{"compound": "tetragonal AlTiN₂", "space_group": "I4₁/amd", "system": "iodine trapped by the aluminum vacancy", "method": "DFT-r2SCAN", "remark": "not checked against measurements; the small cell strains the interstitial, raising its energy; the lone vacancy reconstructs, with one Ti atom moved from its own site to a site of Al", "base-10 logarithm of the number of vacancies per host atom needed to bind half of the iodine atoms at 100 °C": -54.2, "base-10 logarithm of the number of vacancies per host atom needed to bind half of the iodine atoms at 400 °C": -30.0, "base-10 logarithm of the number of vacancies per host atom needed to bind half of the iodine atoms at 800 °C": -18.8}
{"compound": "In-Zn-O in the amorphous phase (In:Zn at. ratio 1:2)", "system": "Zn atom (bonded to 4 O; 2.50 Å from the defect) at an O vacancy (charge +2; the missing O was bonded to 2 In and 2 Zn; nearest metals In at 2.4 Å, In at 2.4 Å, Zn at 2.5 Å, Zn at 2.5 Å and Zn at 2.8 Å)", "method": "HSE06 on r2SCAN geometries", "remark": "such values missed their lab check; a learned potential made the glass; includes a lasting rearrangement of the glass", "⁶⁷Zn quadrupolar coupling constant C_Q [MHz]": -36.2}
{"compound": "4H-SiC(0001̄) surface with every top-layer C capped by one H, after 1.0 H per nm² are exchanged for Br", "system": "in-plane supercell area: 0.98 nm2", "method": "r2SCAN+rVV10", "remark": "on the hexagonally stacked one of this polytype's two terraces", "average Bader charge on added Br atoms coordinated to 1 C [e]": -0.22, "r(Br-C), average bond length for added Br atoms bonded to 1 C [angstrom]": 2.003}
{"compound": "Al2SbAs", "space_group": "P-4m2", "system": "C on Al's site, an ordered alloy", "method": "r2SCAN+rVV10 with HSE06 band edges", "remark": "this method missed its lab check on levels", "zero-phonon line for hole capture in charge state 0 [eV]": 0.81, "lattice relaxation energy for hole capture by the 0 charge state [eV]": 0.12, "average phonon energy for hole capture in charge state 0 [meV]": 32, "S (Huang–Rhys, lower bound) for h⁺ capture at q = 0": 3.8, "classical energy barrier for hole capture by multiphonon emission at charge 0 [eV]": 0.98, "FWHM at 300 K of the luminescence from hole capture by a centre of charge 0 [eV]": 0.20}